With transition-state theory with Eckart tunneling on ωB97M-V//ωB97X-D3(BJ), we obtain for the reaction of Ga(C₂H₅)₃ with N₂H₄ to form Ga(NH₂NH)(C₂H₅)₂ and C₂H₆ in the gas phase (remark: this method missed its lab check on rates) a log₁₀ of the rate coefficient in cm³ molecule⁻¹ s⁻¹ at 100 °C in the high-pressure limit of -23.0, a log₁₀ of the rate coefficient in cm³ molecule⁻¹ s⁻¹ at 200 °C in the high-pressure limit of -21.3, a log₁₀ of the rate coefficient in cm³ molecule⁻¹ s⁻¹ at 300 °C in the high-pressure limit of -20.1 and a log₁₀ of the rate coefficient in cm³ molecule⁻¹ s⁻¹ at 400 °C in the high-pressure limit of -19.2.
Calculations on tetragonal (P42/nmc) HfO2 with La on 6.25% of the cation sites, Al on 6.25% of the cation sites and compensating vacancies on 3.12% of the O sites (stress-free, one quasi-random Hf28La2Al2O62 cell) with r2SCAN meta-GGA (remark: not checked against measurements; the tetragonal cell is distorted, and is tetragonal only on average) yield an orientationally averaged ε_∞ of 4.61.
Calculations on Li on Rh's site at the coherent twin boundary on (111) in Rh [Fm-3m] with PBEsol on r2SCAN geometries (remark: not checked against measurements) yield an E_seg at the site nearest the fault plane, negative for binding of -0.135 eV.
Calculations on the gas-phase dipolar dissociation TiCl₃(OAc) + e⁻ → TiCl₃⁻ + OAc⁺ (rearranged) + e⁻ with ωB97M-V//ωB97X-D3(BJ) (remark: not checked against measurements; far from the other functionals) yield a minimum energy thermochemically required for the reaction at 0 K of 9.33 eV.
With scalar-relativistic LDA, we obtain for the S + V system (two neutral atoms in free space) (energy: CM frame, scattering: classical, potential: repulsive part, state: lowest found) (remark: not checked against measurements) a transport cross section at 100 eV of 3.05 Å², a transport cross section at 300 eV of 1.85 Å², a transport cross section at 1000 eV of 0.885 Å² and a transport cross section at 3000 eV of 0.396 Å².
Calculations on the reaction Hf* + Cl* + Htfac(g) → Hf(tfac)* + HCl(g) (tfac = trifluoroacetylacetonate) at a top Hf atom (originally bonded to 4 O and 3 Cl) on chlorinated monoclinic HfO2(-111), with 9.2 Cl per nm² (1.31 nm² cell) with r2SCAN+rVV10 (remark: not checked against measurements; includes the strain of a crowded layer; may include a rearrangement of the surface) yield a ΔE_rxn for the ligand-uptake step of -0.95 eV.
With ωB97X-D3(BJ), we obtain for TiBr₄ + Zn(C₂H₅)₂ → Ti(C₂H₅)Br₃ + Zn(C₂H₅)Br (gas-phase ligand exchange) a length of the newly formed Ti–C bond in the first product of 2.01 angstrom, a Mayer's bond order for the new titanium-carbon bond in the first-listed product of 1.17, a Hirshfeld atomic charge of titanium in product 1 of 0.36 e, a Zn–Br internuclear separation for the new bond in the second-listed product of 2.24 angstrom, a Mayer bond order (MBO) of the newly formed Zn–Br bond in the second product of 1.04 and a partial atomic charge of zinc in the second product (Hirshfeld method) of 0.48 e.
Calculations on Rh(CH₃C(CH₂)CH₃)Cl₂ adsorbed on the Al/Rh-terminated RhAl(110) surface with RPBE//rev-vdW-DF2 (remark: the same calculation in rev-vdW-DF2 missed its lab check; some starts fell apart, so it may be short-lived) yield a formation energy (reference phases: Rh(s), CH₄(g), HCl(g), H₂(g)) of 3.00 eV.
Calculations on the reaction GeH4(g) + Cl* → H* + GeH3Cl(g) (exchange with a surface group; the two bonds swap partners) at a surface Si atom on Si₀.₇₅Ge₀.₂₅(001) 2×1, Cl-covered, strained to Si, −1.0% (in-plane supercell area 2.36 nm²) with transition-state theory on ωB97M-V//r2SCAN+rVV10 (remark: not checked against measurements; one random arrangement of the alloy) yield a log rate (base 10, s⁻¹ per free site) with the gas at 1 Torr as the initial state, at 400 °C of -8.7, a log rate (base 10, s⁻¹ per free site) with the gas at 1 Torr as the initial state, at 600 °C of -5.9, a log rate (base 10, s⁻¹ per free site) with the gas at 1 Torr as the initial state, at 800 °C of -4.2 and a log rate (base 10, s⁻¹ per free site) with the gas at 1 Torr as the initial state, at 1000 °C of -2.9.
Calculations on an ordered monolayer of the thiol C12H10S (R-SH → RS* + H*, R = biphenyl-4-yl, H* on a surface anion) on bare (1̄11)-oriented monoclinic ZrO₂ surface with optB88-vdW on rev-vdW-DF2 geometries (remark: not checked against measurements; a small difference, which magnifies errors; at one density or more, protons moved, so the layer isn't quite the equation's product) yield a differential reaction energy per molecule from 2.25 to 4.51 molecules/nm² (negative = favorable) of -1.4 eV.
With DD-PBE0 on HSE06 geometries, we obtain for Ta on Si's site in diamond cubic Si [Fd-3m] (charge -1, spin 1, about Td symmetry, nucleus: Si with 4 Si at 2.34 to 2.36 Å, 3.89 Å from the atom with the most spin, mean of 12 alike) (remark: the isotropic part lacks core polarization) a Fermi-contact hyperfine coupling a for silicon-29 of -28.0 MHz and an axial component b of the ²⁹Si hyperfine tensor (A∥ = a + 2b) of -0.65 MHz.
With ωB97M-V/SMD//B3LYP-D4 with no outer waters, we obtain for aqueous [In(NH2OH)(OH)(H2O)4]²⁺ (octahedral, singlet, ligand bound by 1 O on N, protonated at amine N; ligand, in any protonation state: hydroxylamine) an IAO net charge q(In) of 1.66 e, an IAO charge on the NH₂OH ligand of 0.21 e, a mean IAO charge of the aqua ligands of 0.18 e, a q_IAO(OH ligand) of -0.58 e and a partial charge on the most positive H atom from intrinsic atomic orbital analysis of 0.445 e.
With scalar-relativistic ωB97M-V, we obtain for an isolated pair of neutral He and Bi atoms (lowest electronic state found, relative to the separate atoms) (remark: not checked against measurements; lacks spin-orbit coupling, which matters here) an E_int at R = 3.25 Å of 0.041 eV.
With r2SCAN meta-GGA, we obtain for an O atom (bonded to 1 In and 3 Zn; to 1 In and 4 Zn without the defect; 3.70 Å from the defect) at an O vacancy (charge +2; the missing O was bonded to 2 In and 2 Zn; nearest metals In at 2.2 Å, Zn at 2.5 Å, Zn at 2.5 Å, In at 2.7 Å and In at 3.2 Å) in amorphous indium-zinc oxide (1:3 In:Zn) (remark: such values missed their lab check; a learned potential made the glass) a ¹⁷O C_Q of -1.71 MHz and a quadrupole asymmetry parameter η of 0.75.
Calculations on aqueous [RuO4(OH)]⁻ (distorted trigonal bipyramidal, singlet) with ωB97M-V/SMD//B3LYP-D4 with no outer waters yield an energy of the highest occupied molecular orbital of -9.686 eV, an E(LUMO) (may correspond to a diffuse state) of -2.349 eV, a solvation free energy (continuum model) of -262.2 kJ mol⁻¹ and a dipole moment about the center of mass of 4.80 D.
With r2SCAN+rVV10, we obtain for MoF6 adsorbed on a full inhibitor layer of acetic acid (bound by AcOH + OH* → C2H3O2* + H2O; 3.4 per nm²), less one molecule per cell, on amorphous SiO2 with 4.1 OH per nm² (1.45 nm² cell) (remark: one patch of a glass that a learned potential made; the slab has a lower form) a shortest distance from the molecule's Mo to the surface's O of 2.28 angstrom, a z-position of the precursor Mo relative to the top heavy atom of the undisturbed layer of -1.6 angstrom and a q_Bader of the adsorbed molecule of -0.16 e.